First-principles data

Crystal, System, Method, Remark, "Ea(from adsorbed state, 400 °C) in the Arrhenius rate law [eV]", "log10 of the surface reaction rate constant relative to the adsorbed state, k in s⁻¹, T = 400 °C", "Decadic logarithm of the reverse reaction rate constant, k in s⁻¹, at 400 °C", "Arrhenius activation energy of the gaseous product's desorption step, 400 °C [eV]", log10 of the first-order rate constant for desorption of the gaseous product in s⁻¹ at 400 °C, log10 of the fraction of impinging molecules that react at 400 °C
OH-terminated amorphous SiO2 (4.1 OH nm⁻²), "reaction O-H* + MoO2Cl2 → O-MoO2Cl* + HCl at a full inhibitor layer of (diethylamino)trimethylsilane (bound by SiMe3(NEt2) + H* → SiC3H9* + C4H11N; 2.8 per nm²), less one molecule per cell,, 1.45 nm² periodic slab, gas held at 10 Pa", transition-state theory on optB88-vdW//r2SCAN+rVV10, not checked against measurements; one patch of a glass that a learned potential made; the slab has a lower form; with estimated vibrations, 0.77, 7.5, 8.8, 0.42, 12.0, -5.3